Relaxed structures from a DFT study of Si at the coincidence interface of Ir(111) with N-terminated WC-type TaN(0001)

They can include metastable forms and reference structures, such as a clean host or a free molecule. Learned potentials proposed many of the starting structures, and made any amorphous part.

A periodic cell (Ir92N52SiTa39), relaxed in r2SCAN with the first 42 atoms held:
184
Lattice="10.8748 0 0 -5.4374 9.4178 0 -0.4424 0.3898 22.8331" pbc="T T T"
Ta 2.518 2.429 19.241
Ta 5.437 3.144 19.211
Ta 8.373 3.817 19.227
Ta 0.431 4.548 19.25
Ta 3.359 5.335 19.235
Ta 6.307 6.026 19.199
Ta -1.634 6.714 19.235
Ta -3.7 8.926 19.242
Ta 7.546 0.942 19.285
Ta -0.363 1.655 19.287
Ta 1.271 7.481 19.29
Ta 4.24 8.224 19.278
Ta -0.823 9.672 19.267
N 5.052 4.891 20.339
N -2.933 5.482 20.339
N 4.171 2.059 20.404
N 7.041 2.669 20.366
N -0.926 3.288 20.415
N 2.119 4.188 20.413
N -0.013 6.172 20.416
N 3.01 7.044 20.401
N 6.004 7.678 20.366
N -2.02 8.349 20.378
N 9.274 0.473 20.512
N 1.413 1.151 20.454
N 0.789 9.212 20.477
Ir 5.238 0.463 22.201
Ir -0.283 5.341 22.249
Ir -0.427 0.524 22.306
Ir 2.227 0.54 22.324
Ir 7.886 0.484 22.339
Ir 3.841 2.701 22.312
Ir 6.597 2.845 22.31
Ir -1.568 2.986 22.341
Ir 2.414 5.045 22.276
Ir 5.122 5.132 22.324
Ir -3.023 5.276 22.327
Ir 3.671 7.456 22.255
Ir -4.503 7.576 22.338
Ir -1.763 7.695 22.265
Ir 1.035 7.58 22.386
Ir 1.052 2.857 22.463
Ir -1.241 8.761 1.642
Ir 0.124 1.707 1.722
Ir 2.865 1.663 1.712
Ir 5.607 1.664 1.655
Ir 8.32 1.717 1.673
Ir 4.226 4.004 1.666
Ir 6.942 4.047 1.651
Ir -1.219 4.097 1.68
Ir 1.497 4.066 1.704
Ir -2.605 6.421 1.663
Ir 0.113 6.42 1.675
Ir 2.847 6.358 1.667
Ir 5.54 6.373 1.666
Ir -3.993 8.743 1.689
Ir 4.206 8.739 1.684
Ir 1.507 8.754 1.682
Ir 1.497 0.915 3.917
Ir 4.229 0.898 3.875
Ir 6.938 0.906 3.879
Ir 9.646 0.92 3.894
Ir 2.867 3.244 3.882
Ir 0.131 3.286 3.903
Ir 5.581 3.252 3.873
Ir 8.288 3.277 3.881
Ir -1.237 5.639 3.893
Ir 1.5 5.612 3.917
Ir 4.215 5.6 3.899
Ir 6.925 5.618 3.881
Ir -2.578 7.979 3.889
Ir 0.149 7.98 3.905
Ir 2.862 7.975 3.883
Ir 5.56 7.963 3.9
Ir 0.145 0.138 6.096
Ir 2.87 0.139 6.107
Ir 5.596 0.128 6.131
Ir 8.295 0.116 6.1
Ir -1.227 2.501 6.104
Ir 1.49 2.5 6.12
Ir 4.22 2.487 6.116
Ir 6.938 2.492 6.103
Ir -2.589 4.846 6.13
Ir 2.856 4.836 6.12
Ir 5.578 4.83 6.119
Ir 0.131 4.857 6.12
Ir -3.939 7.196 6.105
Ir -1.216 7.206 6.113
Ir 1.498 7.186 6.119
Ir 4.214 7.189 6.108
Ir 0.093 1.747 8.32
Ir 2.847 1.734 8.327
Ir 5.614 1.71 8.315
Ir 8.319 1.681 8.265
Ir 4.196 4.023 8.342
Ir 1.465 4.091 8.349
Ir 0.154 6.418 8.33
Ir 5.592 6.359 8.331
Ir -2.541 6.452 8.345
Ir -3.922 8.791 8.298
Ir -1.176 8.812 8.322
Ir 4.233 8.753 8.31
Ir 6.958 4.041 8.367
Ir -1.234 4.122 8.356
Ir 2.862 6.375 8.353
Ir 1.522 8.701 8.452
Ir 1.413 0.979 10.446
Ir 5.658 7.961 10.447
Ir -2.498 8.121 10.446
Ir 9.538 0.889 10.472
Ir 4.199 1.099 10.515
Ir 7.13 2.345 10.463
Ir -0.095 3.307 10.517
Ir 2.649 3.391 10.502
Ir 4.4 5.404 10.523
Ir 7.093 5.676 10.52
Ir -1.028 5.876 10.519
Ir 3.04 7.779 10.486
Si 0.969 9.54 10.597
N -0.027 6.233 12.24
N 4.203 1.899 12.33
N -0.844 3.332 12.34
N 2.133 4.042 12.305
N 5.012 4.771 12.306
N -2.946 5.459 12.31
N 2.873 7.054 12.315
N 0.898 9.136 12.307
N 9.194 0.496 12.395
N 1.287 1.128 12.416
N 7.139 2.648 12.359
N 5.845 7.773 12.411
N -2.146 8.385 12.377
Ta 0.445 4.555 13.435
Ta 3.349 5.323 13.44
Ta 7.528 0.941 13.532
Ta -0.394 1.671 13.51
Ta 2.541 2.387 13.492
Ta 5.447 3.11 13.487
Ta 8.383 3.826 13.514
Ta 6.261 5.999 13.465
Ta -1.667 6.689 13.457
Ta 1.215 7.432 13.471
Ta 4.165 8.188 13.511
Ta -0.827 9.608 13.462
Ta -3.752 8.892 13.554
N 5.032 4.817 14.949
N 0.01 6.232 14.949
N 9.209 0.46 15.001
N 1.27 1.188 15.004
N 4.193 1.906 14.967
N 7.121 2.623 14.983
N -0.807 3.341 14.98
N 2.113 4.092 14.951
N -2.912 5.522 14.961
N 2.929 6.982 14.966
N 5.86 7.699 14.991
N -2.068 8.422 14.981
N 0.834 9.143 14.963
Ta 7.542 0.94 16.392
Ta -0.396 1.667 16.395
Ta 2.526 2.4 16.371
Ta 5.45 3.117 16.355
Ta 8.385 3.833 16.365
Ta 0.435 4.562 16.357
Ta 3.356 5.298 16.351
Ta 6.288 6.016 16.351
Ta -1.653 6.734 16.356
Ta 1.265 7.461 16.37
Ta 4.194 8.19 16.387
Ta -3.742 8.914 16.385
Ta -0.821 9.636 16.37
N 5.024 4.822 17.733
N -2.904 5.529 17.738
N 9.231 0.459 17.813
N 1.284 1.193 17.78
N 4.198 1.921 17.766
N 7.124 2.62 17.762
N -0.816 3.349 17.771
N 2.097 4.101 17.756
N 0.022 6.255 17.773
N 2.93 6.994 17.776
N 5.879 7.713 17.761
N -2.053 8.437 17.764
N 0.853 9.157 17.806

A periodic cell (Ir92N52SiTa39), relaxed in r2SCAN with the first 42 atoms held:
184
Lattice="10.8748 0 0 -5.4374 9.4178 0 -0.4424 0.3898 22.8331" pbc="T T T"
Ta 2.518 2.429 19.241
Ta 5.437 3.144 19.211
Ta 8.373 3.817 19.227
Ta 0.431 4.548 19.25
Ta 3.359 5.335 19.235
Ta 6.307 6.026 19.199
Ta -1.634 6.714 19.235
Ta -3.7 8.926 19.242
Ta 7.546 0.942 19.285
Ta -0.363 1.655 19.287
Ta 1.271 7.481 19.29
Ta 4.24 8.224 19.278
Ta -0.823 9.672 19.267
N 5.052 4.891 20.339
N -2.933 5.482 20.339
N 4.171 2.059 20.404
N 7.041 2.669 20.366
N -0.926 3.288 20.415
N 2.119 4.188 20.413
N -0.013 6.172 20.416
N 3.01 7.044 20.401
N 6.004 7.678 20.366
N -2.02 8.349 20.378
N 9.274 0.473 20.512
N 1.413 1.151 20.454
N 0.789 9.212 20.477
Ir 5.238 0.463 22.201
Ir -0.283 5.341 22.249
Ir -0.427 0.524 22.306
Ir 2.227 0.54 22.324
Ir 7.886 0.484 22.339
Ir 3.841 2.701 22.312
Ir 6.597 2.845 22.31
Ir -1.568 2.986 22.341
Ir 2.414 5.045 22.276
Ir 5.122 5.132 22.324
Ir -3.023 5.276 22.327
Ir 3.671 7.456 22.255
Ir -4.503 7.576 22.338
Ir -1.763 7.695 22.265
Ir 1.035 7.58 22.386
Ir 1.052 2.857 22.463
Ir -1.247 8.754 1.645
Ir 0.117 1.696 1.72
Ir 2.86 1.655 1.712
Ir 5.601 1.66 1.66
Ir 8.312 1.712 1.681
Ir 4.224 3.995 1.671
Ir 6.938 4.039 1.659
Ir -1.229 4.09 1.687
Ir 1.486 4.051 1.704
Ir -2.613 6.413 1.668
Ir 0.105 6.414 1.681
Ir 2.837 6.351 1.669
Ir 5.538 6.365 1.668
Ir -4 8.737 1.69
Ir 4.2 8.732 1.686
Ir 1.5 8.752 1.68
Ir 1.486 0.905 3.923
Ir 4.222 0.888 3.874
Ir 6.928 0.895 3.885
Ir 9.633 0.904 3.907
Ir 2.852 3.236 3.883
Ir 5.565 3.241 3.903
Ir 0.121 3.272 3.905
Ir 8.278 3.259 3.902
Ir -1.244 5.623 3.903
Ir 1.493 5.596 3.91
Ir 4.197 5.588 3.89
Ir 6.911 5.609 3.901
Ir -2.586 7.967 3.886
Ir 0.141 7.968 3.911
Ir 2.851 7.955 3.88
Ir 5.546 7.951 3.898
Ir 0.128 0.123 6.1
Ir 2.859 0.121 6.1
Ir 5.58 0.108 6.128
Ir -1.248 2.482 6.122
Ir 1.476 2.475 6.131
Ir 4.205 2.467 6.131
Ir 6.921 2.468 6.131
Ir -2.602 4.832 6.129
Ir 0.121 4.83 6.131
Ir 2.836 4.816 6.136
Ir 5.56 4.81 6.126
Ir -3.947 7.181 6.103
Ir -1.228 7.185 6.113
Ir 1.489 7.173 6.124
Ir 4.208 7.166 6.11
Ir 2.848 9.521 6.122
Ir 0.111 1.686 8.343
Ir 2.825 1.694 8.338
Ir 8.249 1.671 8.342
Ir 0.145 6.404 8.333
Ir 5.583 6.355 8.33
Ir -2.549 6.454 8.343
Ir 4.227 8.712 8.303
Ir -3.937 8.773 8.282
Ir -1.19 8.79 8.333
Ir 5.584 1.676 8.358
Ir 1.437 4.049 8.374
Ir 4.181 3.993 8.367
Ir 6.898 4.034 8.35
Ir -1.29 4.088 8.366
Ir 2.843 6.337 8.363
Ir 1.504 8.673 8.388
Ir 5.656 7.992 10.449
Ir -2.52 8.137 10.443
Ir 9.596 0.802 10.461
Ir 4.21 1.057 10.498
Ir 7.995 3.113 10.542
Ir -0.108 3.28 10.497
Ir 2.629 3.265 10.535
Ir 4.397 5.408 10.517
Ir 7.114 5.663 10.534
Ir -1.03 5.901 10.527
Ir 3.002 7.78 10.488
Ir 6.863 0.662 10.567
Si 1.29 1.002 10.574
N -0.011 6.265 12.236
N 4.234 1.923 12.287
N 7.138 2.681 12.291
N 2.138 4.048 12.3
N 5.015 4.801 12.296
N -2.947 5.543 12.343
N 2.906 7.068 12.317
N 0.892 9.21 12.283
N 9.293 0.521 12.414
N 1.306 1.113 12.356
N -0.721 3.292 12.378
N 5.869 7.8 12.418
N -2.148 8.417 12.367
Ta 0.457 4.597 13.438
Ta 3.353 5.327 13.442
Ta 1.232 7.484 13.436
Ta -0.809 9.641 13.445
Ta 7.551 0.974 13.484
Ta 2.562 2.402 13.475
Ta 5.465 3.128 13.467
Ta 8.407 3.84 13.478
Ta 6.26 6.018 13.466
Ta -1.648 6.725 13.463
Ta 4.178 8.201 13.518
Ta -0.372 1.678 13.56
Ta -3.735 8.915 13.568
N 2.122 4.109 14.944
N 5.039 4.829 14.945
N 0.023 6.26 14.944
N 9.214 0.471 15.004
N 1.292 1.201 14.997
N 4.209 1.92 14.95
N 7.136 2.639 14.958
N -0.812 3.362 14.985
N -2.898 5.523 14.956
N 2.938 6.999 14.964
N 5.866 7.708 14.995
N -2.057 8.429 14.978
N 0.846 9.164 14.954
Ta 5.458 3.127 16.345
Ta 3.363 5.308 16.349
Ta 7.549 0.949 16.384
Ta -0.39 1.678 16.402
Ta 2.536 2.41 16.366
Ta 8.391 3.843 16.361
Ta 0.442 4.576 16.356
Ta 6.296 6.023 16.351
Ta -1.643 6.744 16.355
Ta 1.274 7.476 16.363
Ta 4.199 8.198 16.389
Ta -3.733 8.922 16.387
Ta -0.811 9.648 16.363
N 5.03 4.827 17.732
N -2.899 5.534 17.737
N 9.233 0.466 17.813
N 1.292 1.2 17.78
N 4.203 1.927 17.761
N 7.128 2.625 17.758
N -0.813 3.358 17.771
N 2.102 4.105 17.755
N 0.028 6.263 17.771
N 2.934 7 17.775
N 5.885 7.718 17.762
N -2.047 8.445 17.763
N 0.858 9.165 17.802

A slab (Ir92N52SiTa39), relaxed in r2SCAN with the first 42 atoms held:
184
Lattice="10.8748 0 0 -5.4374 9.4178 0 0 0 33.91" pbc="T T F"
Ta 2.518 2.429 13.333
Ta 5.437 3.144 13.303
Ta 8.373 3.817 13.319
Ta 0.431 4.548 13.342
Ta 3.359 5.335 13.327
Ta 6.307 6.026 13.291
Ta -1.634 6.714 13.327
Ta -3.7 8.926 13.334
Ta 4.614 0.254 13.359
Ta 7.546 0.942 13.377
Ta -0.363 1.655 13.379
Ta 1.271 7.481 13.382
Ta 4.24 8.224 13.37
N 5.052 4.891 14.431
N -2.933 5.482 14.431
N 1.413 1.151 14.546
N 4.171 2.059 14.496
N 7.041 2.669 14.458
N -0.926 3.288 14.507
N 2.119 4.188 14.505
N -0.013 6.172 14.508
N 3.01 7.044 14.493
N 6.004 7.678 14.458
N -2.02 8.349 14.47
N 9.274 0.473 14.604
N 0.789 9.212 14.569
Ir 5.238 0.463 16.293
Ir -0.283 5.341 16.341
Ir 3.671 7.456 16.347
Ir 2.227 0.54 16.417
Ir 7.886 0.484 16.431
Ir 10.448 0.524 16.398
Ir 3.841 2.701 16.404
Ir 6.597 2.845 16.402
Ir -1.568 2.986 16.433
Ir 2.414 5.045 16.368
Ir 5.122 5.132 16.416
Ir -3.023 5.276 16.419
Ir 6.372 7.576 16.43
Ir -1.763 7.695 16.357
Ir 1.035 7.58 16.478
Ir 1.052 2.857 16.555
N 9.226 0.483 6.527
N 1.279 1.205 6.517
N 4.205 1.928 6.51
N 7.135 2.653 6.512
N -0.811 3.379 6.517
N 2.118 4.103 6.511
N 5.044 4.825 6.499
N -2.903 5.549 6.502
N 0.025 6.276 6.518
N 2.954 7.001 6.521
N 5.879 7.722 6.51
N -2.07 8.447 6.513
N 0.858 9.174 6.527
Ta 4.619 0.231 7.511
Ta 7.551 0.958 7.52
Ta -0.394 1.684 7.52
Ta 2.531 2.405 7.506
Ta 5.458 3.126 7.494
Ta 8.393 3.853 7.498
Ta 0.45 4.579 7.508
Ta 3.373 5.303 7.5
Ta 6.297 6.027 7.487
Ta -1.647 6.752 7.5
Ta 1.284 7.479 7.519
Ta 4.206 8.209 7.516
Ta -3.746 8.929 7.505
N 9.227 0.471 9.108
N 1.277 1.197 9.098
N 4.204 1.915 9.089
N 7.136 2.632 9.09
N -0.809 3.36 9.096
N 2.112 4.094 9.09
N 5.038 4.82 9.076
N -2.897 5.538 9.078
N 0.032 6.268 9.096
N 2.949 7.003 9.1
N 5.878 7.726 9.088
N -2.06 8.442 9.091
N 0.866 9.162 9.107
Ta 5.459 3.126 10.446
Ta 6.299 6.028 10.439
Ta 4.627 0.231 10.468
Ta 7.555 0.95 10.481
Ta -0.391 1.675 10.481
Ta 2.531 2.406 10.463
Ta 8.392 3.844 10.452
Ta 0.442 4.574 10.465
Ta 3.365 5.307 10.454
Ta -1.644 6.749 10.454
Ta 1.28 7.477 10.481
Ta 4.209 8.203 10.474
Ta -3.736 8.926 10.46
N 5.034 4.828 11.832
N -2.899 5.535 11.835
N 9.237 0.465 11.908
N 1.288 1.196 11.873
N 4.203 1.928 11.863
N 7.131 2.625 11.857
N -0.815 3.352 11.87
N 2.102 4.104 11.861
N 0.028 6.265 11.88
N 2.942 7.003 11.88
N 5.889 7.721 11.853
N -2.052 8.447 11.861
N 0.861 9.168 11.909
Ir 2.425 2.054 18.637
Ir 5.158 2.052 18.585
Ir 7.868 2.092 18.603
Ir 1.046 4.444 18.622
Ir 3.785 4.392 18.592
Ir 6.497 4.429 18.58
Ir -1.669 4.475 18.609
Ir 2.404 6.746 18.59
Ir -3.05 6.805 18.589
Ir -0.339 6.806 18.605
Ir 5.099 6.755 18.59
Ir -4.438 9.128 18.624
Ir -1.694 9.149 18.571
Ir 1.056 9.144 18.603
Ir 3.757 9.121 18.622
Ir -0.321 2.085 18.656
Ir 1.05 1.29 20.843
Ir 3.772 1.277 20.809
Ir 6.478 1.278 20.813
Ir 9.196 1.289 20.835
Ir 2.414 3.636 20.811
Ir 5.132 3.635 20.813
Ir 7.843 3.645 20.812
Ir -0.307 3.663 20.834
Ir -1.676 6.007 20.835
Ir 1.05 5.996 20.828
Ir 3.759 5.985 20.81
Ir 6.481 5.994 20.811
Ir -3.027 8.35 20.825
Ir 2.393 8.345 20.82
Ir 5.109 8.342 20.83
Ir -0.314 8.352 20.832
Ir 5.133 0.491 23.046
Ir 9.199 2.837 23.028
Ir 3.771 2.86 23.039
Ir 6.483 2.858 23.037
Ir 2.392 5.219 23.047
Ir 5.123 5.204 23.035
Ir 7.841 5.213 23.038
Ir 3.761 7.557 23.043
Ir 6.468 7.57 23.022
Ir 2.414 0.508 23.054
Ir 7.84 0.493 23.053
Ir 10.565 0.498 23.078
Ir 1.053 2.858 23.059
Ir -0.315 5.208 23.066
Ir -1.681 7.575 23.07
Ir 1.045 7.567 23.069
Ir -0.306 2.084 25.236
Ir 2.427 2.082 25.243
Ir 7.827 2.073 25.24
Ir -1.664 4.436 25.226
Ir -3.017 6.785 25.229
Ir 5.121 6.761 25.236
Ir -4.372 9.132 25.236
Ir 3.763 9.128 25.234
Ir 5.131 2.072 25.266
Ir 3.77 4.429 25.263
Ir 6.464 4.413 25.283
Ir 1.052 4.467 25.279
Ir -0.326 6.774 25.333
Ir 2.35 6.778 25.291
Ir -1.631 9.121 25.284
Ir 1.017 9.089 25.302
Si -1.854 5.902 27.266
Ir 1.08 1.304 27.417
Ir 3.815 1.297 27.375
Ir 6.44 1.289 27.384
Ir 9.197 1.315 27.419
Ir -0.303 3.573 27.398
Ir 7.859 3.633 27.387
Ir 2.443 3.678 27.373
Ir 3.743 5.951 27.381
Ir 6.474 6.007 27.385
Ir 5.144 8.327 27.418
Ir -3.088 8.383 27.402
Ir 2.527 8.417 27.387

A slab (Ir92N52SiTa39), relaxed in r2SCAN with the first 42 atoms held:
184
Lattice="10.8748 0 0 -5.4374 9.4178 0 0 0 33.91" pbc="T T F"
Ta 2.518 2.429 13.333
Ta 5.437 3.144 13.303
Ta 8.373 3.817 13.319
Ta 0.431 4.548 13.342
Ta 3.359 5.335 13.327
Ta 6.307 6.026 13.291
Ta -1.634 6.714 13.327
Ta -3.7 8.926 13.334
Ta 4.614 0.254 13.359
Ta 7.546 0.942 13.377
Ta -0.363 1.655 13.379
Ta 1.271 7.481 13.382
Ta 4.24 8.224 13.37
N 5.052 4.891 14.431
N -2.933 5.482 14.431
N 1.413 1.151 14.546
N 4.171 2.059 14.496
N 7.041 2.669 14.458
N -0.926 3.288 14.507
N 2.119 4.188 14.505
N -0.013 6.172 14.508
N 3.01 7.044 14.493
N 6.004 7.678 14.458
N -2.02 8.349 14.47
N 9.274 0.473 14.604
N 0.789 9.212 14.569
Ir 5.238 0.463 16.293
Ir -0.283 5.341 16.341
Ir 3.671 7.456 16.347
Ir 2.227 0.54 16.417
Ir 7.886 0.484 16.431
Ir 10.448 0.524 16.398
Ir 3.841 2.701 16.404
Ir 6.597 2.845 16.402
Ir -1.568 2.986 16.433
Ir 2.414 5.045 16.368
Ir 5.122 5.132 16.416
Ir -3.023 5.276 16.419
Ir 6.372 7.576 16.43
Ir -1.763 7.695 16.357
Ir 1.035 7.58 16.478
Ir 1.052 2.857 16.555
N 9.226 0.482 6.527
N 1.279 1.205 6.517
N 4.205 1.928 6.51
N 7.135 2.653 6.512
N -0.811 3.378 6.517
N 2.118 4.103 6.511
N 5.044 4.825 6.499
N -2.903 5.549 6.502
N 0.025 6.276 6.518
N 2.954 7.001 6.521
N 5.879 7.722 6.51
N -2.07 8.446 6.513
N 0.858 9.174 6.527
Ta 4.619 0.231 7.511
Ta 7.551 0.958 7.52
Ta -0.394 1.684 7.52
Ta 2.531 2.405 7.506
Ta 5.458 3.126 7.494
Ta 8.393 3.853 7.498
Ta 0.45 4.579 7.508
Ta 3.373 5.303 7.5
Ta 6.297 6.027 7.487
Ta -1.647 6.752 7.5
Ta 1.284 7.479 7.519
Ta 4.206 8.208 7.516
Ta -3.747 8.929 7.505
N 9.227 0.471 9.108
N 1.277 1.196 9.098
N 4.204 1.915 9.089
N 7.136 2.632 9.09
N -0.809 3.36 9.096
N 2.111 4.094 9.09
N 5.038 4.82 9.076
N -2.897 5.538 9.078
N 0.032 6.268 9.096
N 2.949 7.002 9.1
N 5.878 7.726 9.088
N -2.06 8.442 9.091
N 0.866 9.162 9.107
Ta 5.459 3.126 10.446
Ta 6.299 6.028 10.439
Ta 4.627 0.231 10.468
Ta 7.555 0.95 10.481
Ta -0.391 1.675 10.481
Ta 2.531 2.406 10.462
Ta 8.392 3.844 10.452
Ta 0.442 4.574 10.465
Ta 3.365 5.307 10.454
Ta -1.644 6.749 10.454
Ta 1.28 7.477 10.481
Ta 4.209 8.203 10.474
Ta -3.735 8.926 10.46
N 5.034 4.828 11.832
N -2.899 5.535 11.834
N 9.237 0.465 11.908
N 1.288 1.196 11.873
N 4.203 1.928 11.864
N 7.131 2.625 11.857
N -0.815 3.352 11.87
N 2.103 4.104 11.861
N 0.028 6.265 11.88
N 2.942 7.003 11.88
N 5.889 7.722 11.854
N -2.052 8.447 11.861
N 0.861 9.168 11.909
Ir 2.425 2.054 18.636
Ir 5.158 2.052 18.585
Ir 7.869 2.096 18.607
Ir 1.048 4.441 18.626
Ir 3.785 4.39 18.592
Ir 6.495 4.429 18.584
Ir -1.671 4.473 18.617
Ir 2.4 6.745 18.591
Ir -3.055 6.803 18.59
Ir -0.338 6.804 18.605
Ir 5.097 6.753 18.59
Ir -4.44 9.129 18.619
Ir 1.053 9.144 18.602
Ir 3.756 9.121 18.611
Ir -1.694 9.15 18.571
Ir -0.326 2.088 18.652
Ir 1.046 1.293 20.834
Ir 3.77 1.281 20.817
Ir 6.479 1.278 20.813
Ir 9.193 1.283 20.833
Ir 2.417 3.635 20.811
Ir 5.127 3.634 20.817
Ir 7.832 3.639 20.829
Ir -0.309 3.659 20.843
Ir -1.688 6.01 20.819
Ir 1.047 5.996 20.827
Ir 3.759 5.988 20.813
Ir 6.472 5.996 20.814
Ir 2.397 8.347 20.808
Ir 5.106 8.345 20.824
Ir -3.035 8.355 20.819
Ir -0.314 8.357 20.829
Ir 2.409 0.529 23.046
Ir 5.126 0.496 23.049
Ir 2.397 5.218 23.037
Ir 5.123 5.202 23.044
Ir 7.832 5.215 23.049
Ir -1.681 7.558 23.026
Ir 3.766 7.561 23.034
Ir 6.486 7.564 23.049
Ir 7.839 0.496 23.053
Ir 10.563 0.497 23.062
Ir 1.05 2.867 23.052
Ir 3.773 2.859 23.062
Ir 6.484 2.854 23.051
Ir 9.198 2.853 23.057
Ir -0.317 5.21 23.054
Ir 1.038 7.57 23.066
Ir -0.294 2.081 25.222
Ir 7.816 2.066 25.246
Ir -1.674 4.445 25.224
Ir -3.012 6.802 25.235
Ir 5.114 6.758 25.239
Ir -1.669 9.124 25.242
Ir 3.771 9.129 25.223
Ir -4.356 9.167 25.246
Ir 2.441 2.101 25.3
Ir 5.11 2.052 25.312
Ir 3.763 4.415 25.294
Ir 6.441 4.396 25.292
Ir 1.036 4.478 25.258
Ir -0.311 6.774 25.272
Ir 2.363 6.786 25.27
Ir 1.004 9.092 25.302
Si 4.416 0.398 27.395
Ir 6.613 1.238 27.433
Ir 1.053 1.332 27.398
Ir 9.271 1.3 27.415
Ir -0.356 3.64 27.38
Ir 7.86 3.623 27.389
Ir 2.266 3.793 27.355
Ir -1.783 5.933 27.38
Ir 3.755 5.997 27.381
Ir 6.478 6.038 27.387
Ir -3.019 8.345 27.4
Ir 2.573 8.382 27.389
Ir 5.172 8.361 27.426

A slab (Ir93N52SiTa39), relaxed in r2SCAN with the first 42 atoms held:
185
Lattice="10.8748 0 0 -5.4374 9.4178 0 0 0 33.91" pbc="T T F"
Ta 2.518 2.429 13.333
Ta 5.437 3.144 13.303
Ta 8.373 3.817 13.319
Ta 0.431 4.548 13.342
Ta 3.359 5.335 13.327
Ta 6.307 6.026 13.291
Ta -1.634 6.714 13.327
Ta -3.7 8.926 13.334
Ta 4.614 0.254 13.359
Ta 7.546 0.942 13.377
Ta -0.363 1.655 13.379
Ta 1.271 7.481 13.382
Ta 4.24 8.224 13.37
N 5.052 4.891 14.431
N -2.933 5.482 14.431
N 1.413 1.151 14.546
N 4.171 2.059 14.496
N 7.041 2.669 14.458
N -0.926 3.288 14.507
N 2.119 4.188 14.505
N -0.013 6.172 14.508
N 3.01 7.044 14.493
N 6.004 7.678 14.458
N -2.02 8.349 14.47
N 9.274 0.473 14.604
N 0.789 9.212 14.569
Ir 5.238 0.463 16.293
Ir -0.283 5.341 16.341
Ir 3.671 7.456 16.347
Ir 2.227 0.54 16.417
Ir 7.886 0.484 16.431
Ir 10.448 0.524 16.398
Ir 3.841 2.701 16.404
Ir 6.597 2.845 16.402
Ir -1.568 2.986 16.433
Ir 2.414 5.045 16.368
Ir 5.122 5.132 16.416
Ir -3.023 5.276 16.419
Ir 6.372 7.576 16.43
Ir -1.763 7.695 16.357
Ir 1.035 7.58 16.478
Ir 1.052 2.857 16.555
Si -0.387 7.96 5.455
N -0.015 6.458 6.38
N -1.877 8.383 6.376
N 0.72 9.033 6.387
N 9.198 0.453 6.521
N 1.308 1.184 6.511
N 4.182 1.925 6.521
N 7.083 2.606 6.489
N -0.818 3.401 6.51
N 2.107 4.158 6.487
N 5.04 4.817 6.485
N -2.899 5.52 6.513
N 2.969 7.01 6.531
N 5.938 7.693 6.488
Ta 7.537 0.927 7.531
Ta -0.391 1.68 7.514
Ta 2.484 2.438 7.487
Ta 5.46 3.125 7.482
Ta 8.387 3.791 7.486
Ta 0.428 4.604 7.52
Ta 3.371 5.302 7.487
Ta 6.298 6.023 7.474
Ta 4.261 8.229 7.499
Ta -3.71 8.925 7.518
Ta 4.596 0.325 7.593
Ta -1.715 6.675 7.583
Ta 1.377 7.454 7.6
N 9.229 0.482 9.108
N 1.267 1.193 9.099
N 4.212 1.919 9.11
N 7.159 2.627 9.084
N -0.799 3.356 9.097
N 2.097 4.08 9.084
N 5.039 4.82 9.072
N -2.902 5.543 9.101
N 0.031 6.247 9.064
N 2.948 6.996 9.121
N 5.874 7.747 9.084
N -2.083 8.451 9.059
N 0.881 9.176 9.075
Ta 5.463 3.127 10.445
Ta 6.297 6.031 10.438
Ta 4.628 0.231 10.472
Ta 7.56 0.951 10.476
Ta -0.391 1.675 10.479
Ta 2.53 2.404 10.46
Ta 8.395 3.844 10.451
Ta 0.44 4.57 10.461
Ta 3.364 5.304 10.453
Ta -1.645 6.751 10.459
Ta 1.279 7.476 10.484
Ta 4.207 8.205 10.472
Ta -3.739 8.93 10.457
N 5.034 4.828 11.829
N -2.9 5.536 11.836
N 9.235 0.464 11.908
N 1.29 1.196 11.874
N 4.204 1.928 11.864
N 7.132 2.624 11.856
N -0.814 3.354 11.871
N 2.101 4.104 11.859
N 0.027 6.265 11.881
N 2.941 7.001 11.881
N 5.89 7.723 11.852
N -2.051 8.447 11.862
N 0.86 9.167 11.909
Ir 2.423 2.053 18.637
Ir 5.157 2.052 18.585
Ir 7.867 2.093 18.605
Ir 1.047 4.442 18.623
Ir 3.784 4.391 18.592
Ir 6.496 4.429 18.581
Ir -1.669 4.474 18.61
Ir 2.4 6.744 18.591
Ir -3.051 6.804 18.591
Ir -0.338 6.805 18.605
Ir 5.099 6.753 18.591
Ir -4.439 9.127 18.623
Ir -1.694 9.149 18.572
Ir 1.054 9.142 18.603
Ir 3.757 9.119 18.612
Ir -0.322 2.085 18.655
Ir 1.048 1.29 20.845
Ir 3.77 1.276 20.81
Ir 6.48 1.279 20.814
Ir 9.194 1.284 20.831
Ir 2.412 3.634 20.812
Ir 5.13 3.634 20.814
Ir 7.841 3.643 20.814
Ir -0.312 3.659 20.834
Ir -1.68 6.006 20.829
Ir 1.048 5.994 20.83
Ir 3.759 5.986 20.813
Ir 6.478 5.994 20.813
Ir -3.033 8.349 20.826
Ir 2.397 8.346 20.81
Ir 5.105 8.343 20.826
Ir -0.315 8.352 20.833
Ir 5.131 0.495 23.044
Ir 7.842 0.493 23.044
Ir 3.768 2.859 23.042
Ir 6.482 2.858 23.043
Ir 2.393 5.215 23.045
Ir 5.122 5.202 23.04
Ir 7.842 5.214 23.044
Ir 3.762 7.558 23.035
Ir 6.484 7.558 23.05
Ir 2.414 0.511 23.057
Ir 10.559 0.495 23.068
Ir 1.054 2.858 23.061
Ir 9.197 2.855 23.054
Ir -0.314 5.206 23.06
Ir -1.681 7.577 23.063
Ir 1.04 7.565 23.068
Ir -0.3 2.072 25.234
Ir 7.817 2.06 25.238
Ir -1.661 4.433 25.235
Ir -3.017 6.79 25.241
Ir 5.104 6.761 25.236
Ir -4.381 9.145 25.233
Ir 3.758 9.127 25.225
Ir 2.423 2.08 25.253
Ir 5.123 2.073 25.272
Ir 3.766 4.424 25.27
Ir 6.45 4.406 25.275
Ir 1.039 4.47 25.286
Ir -0.315 6.783 25.293
Ir 2.349 6.775 25.285
Ir -1.637 9.112 25.291
Ir 1.012 9.091 25.295
Ir 1.075 1.305 27.417
Ir 3.799 1.291 27.378
Ir 6.443 1.276 27.383
Ir 9.207 1.298 27.415
Ir -0.348 3.606 27.392
Ir 7.855 3.604 27.386
Ir 2.425 3.673 27.376
Ir -1.806 5.92 27.381
Ir 3.736 5.959 27.381
Ir 6.457 6.025 27.386
Ir -3.083 8.337 27.395
Ir 5.133 8.347 27.413
Ir 2.518 8.414 27.384
